{"formula": "monoclinic ordered Hf₀.₅Zr₀.₅O₂", "sg": "Pc", "case": "carbon-carbon pair (C(O)–C(O)), polar orthorhombic phase, Hf and Zr in alternate (001) planes, charge 0, at a 4-fold site of O, C1 symmetry, atom: the other of the defect's two C, with 1 C, 2 Zr and 2 Hf as neighbours", "xc": "r²SCAN", "single-atom (Einstein) wavenumber (stiffest axis, with all other atoms held) [cm-1]": 1047, "single-atom (Einstein) wavenumber (middle axis, with all other atoms held) [cm-1]": 721, "single-atom (Einstein) wavenumber (softest axis, with all other atoms held) [cm-1]": 415}
{"formula": "ZnO", "sg": "P63mc", "case": "interstitial He at the prismatic stacking fault on (11-20), with a shift of 1/2[1-101], charge 0", "xc": "PBEsol on r²SCAN geometries", "remark": "not checked against measurements", "segregation energy (on the lowest site in the fault, negative if bound) [eV]": -0.688}
{"formula": "cation-deficient wurtzite ZnO with 4.17% of cation sites vacant to compensate Ti on 4.17% of cation sites", "case": "stress-free, Zn₄₄Ti₂O₄₈ SQS supercell, one configuration, monodomain", "xc": "r²SCAN", "remark": "not checked against measurements", "piezoelectric constant e33 [C/m²]": 1.30, "piezoelectric constant e31 [C/m²]": -0.61, "piezoelectric constant e15 [C/m²]": -0.44, "piezoelectric constant e31,f of a clamped film [C/m²]": -1.28}
{"formula": "α-cristobalite SiO2(101) with 4.9 single silanols per nm²", "case": "F atom (in C2H5F4W; bonded to W) of the adsorbed product of the step O-WF5* + BEt3 → O-WEtF4* + BEt2F (earlier: WF6 binds at O-H and loses F as HF), coverage 0.61 per nm²", "xc": "r²SCAN ΔSCF on r²SCAN+rVV10 geometries", "remark": "its lab check passed, but had no case like this; the product may have lower forms; less sure, as electrons probably drifted into a level that the hole pulls down", "core-level F 1s binding energy (from the vacuum level of the adsorbate-free surface, calibrated to one measured line) [eV]": 691.96}